DFT results

## MoP [P-6m2, No. 187], dissolved Ta, chemical potentials bounded by the elemental phases or spontaneous vacancy formation, competing compounds not considered
r2SCAN meta-GGA results
remark: this method missed its lab check; this route is in doubt
equilibrium activation energy for diffusion by the Mo vacancy mechanism, relative to its most stable site (Mo-rich limit): 6.33 eV
P-rich equilibrium activation enthalpy of diffusion via V_Mo, with its most stable site as the zero of energy: 4.92 eV

## gaseous Ni(HCOO)(acac), acac: acetylacetonate
ωB97X-D3(BJ) results
remark: a ground state's spin is unsure
electric dipole moment: 3.26 D

## wurtzite AlN [P63mc], Ca on Al's site next to a vacancy of Al, net spin 1 μB at charge +1 and 0 μB at charge 0
HISS results
remark: the same atoms are lower as another defect; such values missed their lab check
vertical emission energy for radiative electron capture at charge state +1: 3.79 eV
vertical photoionization energy for electron emission from charge state 0: 5.62 eV
vertical emission energy for recombination of a valence band hole with the defect in charge state 0: 1.00 eV
vertical optical transition energy for hole ionization at q = +1: 2.83 eV

## In-Zn-O in the amorphous phase (In:Zn at. ratio 1:1), Zn atom (bonded to 4 O at 1.89 to 2.04 Å), quenched sample no. 7, free of defects
LAK on r²SCAN geometries results
remark: such values missed their lab check; a learned potential made the glass
zinc-67 quadrupolar coupling C_Q: 19.6 MHz

## monoclinic HfO2 [P21/c, No. 14], Sn–Sr defect pair (SnHf–SrHf), charge -1, spin 1/2, about C1 symmetry, nucleus: O with 1 O at 2.12 Å and 3 Hf at 2.14 to 2.19 Å, with the most spin
PBEsol on HSE06 geometries results
remark: this charge is never the stable one
¹⁷O A_iso: -50.1 MHz
uniaxial hyperfine constant b of the oxygen-17 nucleus (A∥ = a + 2b): -74.8 MHz
¹⁷O nuclear quadrupole coupling e²Qq/h: -6.61 MHz
spin density integrated over the atom's Voronoi cell: 0.470 electrons

## wet-etch step in which HF in water breaks the Si-O bond of the SiO2 cluster model Si(OH)F2-OSiH3, with 4 extra explicit water molecules and 1 M etchant, via an associative route
r²SCAN-D4/SMD//B3LYP-D4 results
remark: this method missed its lab check
Gibbs free energy of the reactant complex relative to the separated reactants at 25 °C: 11.7 kJ mol⁻¹
ΔG‡(TS1) vs. separated reactants (Si–F formation + H transfer, 25 °C): 31.8 kJ mol⁻¹
free energy ΔG of the reaction intermediate referenced to infinitely separated reactants (adduct, 25 °C): -3.1 kJ mol⁻¹
Gibbs energy of the Si–O cleavage/H-transfer transition state TS2 at 25 °C relative to the reactants at infinite separation: 28.9 kJ mol⁻¹
ΔG of the product complex vs. separated reactants (25 °C): 10.4 kJ mol⁻¹

## Ga-Zn-O in the amorphous phase (Ga:Zn at. ratio 5:1), O atom (neighbours Ga at 1.86 Å (which has 4 O), Ga at 1.90 Å (4 O), Ga at 1.94 Å (3 O); 2.88 Å from the defect) at an O vacancy with one H 2.2 Å away (charge -1; as H on metal; the missing O was bonded to 2 Ga and 1 Zn; the metals nearest to the vacant site are Ga at 1.6 Å, Ga at 1.7 Å, Zn at 2.4 Å, Ga at 3.0 Å and Ga at 3.1 Å)
HSE06 on r²SCAN geometries results
remark: such values missed their lab check; a learned potential made the glass; metals trap two of the electrons
nuclear quadrupole coupling constant C_Q of ¹⁷O: 5.76 MHz
electric field gradient asymmetry parameter: 0.45

## wurtzite GaN, Ca–S defect pair (CaGa–SN), charge +1, spin 1/2, about Cs symmetry, nucleus: N with 4 Ga at 1.92 to 1.96 Å, 2.86 Å from the atom with the most spin, mean of 2 alike
HSE06 hybrid DFT results
nitrogen-14 hyperfine interaction tensor eigenvalue closest to zero: 0.88 MHz
intermediate-magnitude principal value of the ¹⁴N hyperfine tensor: 0.90 MHz
principal ¹⁴N hyperfine coupling constant of largest magnitude: 11.0 MHz
core contribution to A_iso(¹⁴N): -3.30 MHz

## RuF5 on Al-precovered (14.9 nm⁻²), Al-terminated RuAl(100), lateral cell area: 1.07 nm²
rev-vdW-DF2 results
remark: the surface itself rearranges; it may split as it lands; the layer is metastable
net QTAIM charge on the adsorbate: -3.52 e
adsorbate-induced work function change: 1.39 eV
highest harmonic wavenumber of the adsorbate: 567 cm^-1

## Cu [Fm-3m, No. 225], Co-C pair (Co on Cu's site and interstitial C), periodic simulation cell of 108 sites
r2SCAN meta-GGA results
remark: not checked against measurements; the functionals find different magnetic states; a lower filling of the d orbitals may be missing
binding energy of the lowest-energy configuration found (positive = attractive): 0.554 eV

## amorphous Si:H at 10 at.% H concentration (cell composition H12Si108), reaction Si-H + HBr → Si-Br + H2 of one molecule with one Si-H bond, at one representative 1.5 Å bond, attacked Si with bond lengths Si–H 1.50 Å and Si–Si 2.33, 2.35 and 2.48 Å, leaving H bonded to 1 Si
r²SCAN+rVV10 results
remark: not checked against measurements; a learned potential made the glass; some cells of the glass have a lower form
pre-reactive complex energy relative to the separated reactants (free molecule and empty glass): 1.13 eV

## additional molybdenum atom in the amorphous Ta3N5 matrix, charge state +6, EF at midgap, averaged over the lowest-energy site of each cell
DD-PBE0 on r²SCAN geometries results
remark: not checked against measurements; a learned potential made the glass
solution energy relative to a free Mo atom: -8.69 eV

## clean Si(100)-p(2×2) with buckled dimers, band of the Hf-Cl stretch of Cl bonded to Hf (mixed with the motion of the slab's own bonds; the lower in wavenumber of 2 such; 2 modes per cell) at the reacting site after the step HfCl4 → HfCl3* + Cl*, A_cell = 1.2 nm²
DFT (PBEsol) results
remark: the product may have lower forms
mean bond distance of the stretching bonds: 2.355 Å

## amorphous In-Ga oxide (In:Ga = 1:1), Ga atom (bonded to 5 O; 3.98 Å from the defect) at an O vacancy (charge +2; the missing O was bonded to 1 In and 2 Ga; nearest metals Ga at 1.8 Å, In at 1.9 Å, Ga at 2.9 Å, Ga at 3.2 Å and In at 3.7 Å)
HSE06 on r²SCAN geometries results
remark: such values missed their lab check; a learned potential made the glass
⁷¹Ga QCC (C_Q): -22.9 MHz

## freestanding Hf0.5Zr0.5O2 membrane with (101) faces and 5 cation layers, derived from the tetragonal P42/nmc polymorph, indices based on a 3.6 × 3.6 × 5.2 Å unit cell, layered Hf/Zr ordering, 2 adsorbed H2O per face, 45 Å² surface cell
one-shot HSE06 on r²SCAN+rVV10 orbitals and geometries results
remark: the same calculation in r2SCAN+rVV10 missed its lab check; the bare film is only metastable; it may have no barrier to the lower form; only metastable
E_ads per H2O on the clean slab (negative if exothermic): -1.277 eV

## surface step AlH3* + NiCl2* → AlH3Cl* + NiCl* on the aluminum-terminated (10-11) face of Ni2Al3
RPBE//rev-vdW-DF2 results
transition-state energy relative to the separately adsorbed reactants: 0.59 eV